WC-type ZrTe, +0.75% biaxial strain in the (0001) plane
functional: DFT-LDA
mean Fermi velocity: 2.855 10⁵ m/s
energy relative to the unstrained cell: 1.141 meV/atom
mean in-plane stress, positive in tension: 0.976 GPa

CuAlSSe (Cc)
functional: r2SCAN meta-GGA
density: 4.208 g/cm³
mean distance to the nearest neighbour: 2.305 Å
lattice constant a: 7.696 Å
lattice constant b: 7.697 Å
lattice constant c: 6.580 Å
β of the conventional cell: 125.3 °

Ba2BiNbO6 (P4/mmm), at 16 GPa
functional: GGA-PBE
change in volume: -10.36 %

B3 MgO
functional: PBE0
calculated smallest direct gap: 5.792 eV
lab value: MgO (rock-salt, Fm-3m): band gap 7.8 eV (approximate)